DFT-PBEsol run on Fe2 Ge1 Pt5 (Pbam), Bi_Ge, 1 in 4 finished: N(E) within ~0.4 eV of EF = 1.085 states/eV per atom, total spin moment ms of the cell = 0.002 μB, largest on-site spin moment = 3.131 μB
PET-OMAD-S (machine-learned potential) run on Cu1 La8 Sn2 (P-1), (010) surface, 6.4 Å film finished: surface energy = 0.69 J/m^2
OFR2 run on LiInSe2 (lithium indium diselenide) (R-3m) finished: theoretical bandgap energy = 1.06 eV [experiment: LiInSe2 (Pna21): band gap 2.83 eV (298 K)]
DFT-PBEsol run on Hg1 Pb2 Se1 Sn1 Te3 (Pm) (remark: doubtful: the cell and its end members may not have kept one structure) finished: enthalpy of mixing ΔH_mix from the P2/m end members Pb2HgSnTe4 and Pb2HgSnSe4 = 2.070 meV atom⁻¹
DFT (r2SCAN) run on Al1 Cu1 Zn2 (I4/mmm) finished: length of lattice vector a = 3.762 Å, unit-cell edge length c = 7.730 Å
DFT (r2SCAN) run on Sc1 Se7 Y4 (Cm) finished: N(E) within ~0.4 eV of EF = 0.221 states/eV per atom
DFT (r2SCAN) run on Ag2 Ga1 In1 Se2 Te2 (C2), Bi_Se, 1 in 8 finished: length of lattice vector a = 8.919 Å, unit-cell edge length b = 11.99 Å, unit-cell edge length c = 6.247 Å, avg. dopant–NN distance (4 neighbors) = 2.834 Å, change in cell volume per atom = 1.593 %
hybrid DFT (HSE06) run on F1 Ir1 S1, Pb_Ir in a sheet, 1 in 12 (remark: doubtful) finished: E_vac − E_VBM = 5.91 eV
vdW-DF-C09 run on NaO (sodium peroxide) (Immm), (100) surface, 12.5 Å film finished: E_vac − E_VBM = 2.89 eV
DFT (LDA) run on Hf1 Sb1 Ti2 (Cmcm) (remark: doubtful: it includes the strain energy of another functional's geometry) finished: ΔEf = -0.44 eV/atom
hybrid DFT (HSE06) run on Eu1 F1 Sb1 Zn1 (P4/nmm), (101) surface, 7.7 Å film finished: theoretical bandgap energy = 1.13 eV
r2SCAN+SOC run on Ga1 Rh1 Sr1 (P4/nmm), (101) surface, 7.5 Å film (remark: doubtful: it includes the strain energy of another functional's geometry) finished: surface energy = 1.01 J/m^2